Mg2STe (space group P3m1) / DFT (LDA) / lowest optical phonon frequency at Γ (imaginary shown as negative): 60.30 cm^-1 / average high-frequency dielectric constant: 5.080
Mo2 Nb1 Ti1 (space group C2/m, monoclinic), +4.5% shear strain between [001] and [010] / PET-OMat-S (machine-learned potential) / lowest optical phonon frequency at Γ (imaginary shown as negative): 150.7 cm^-1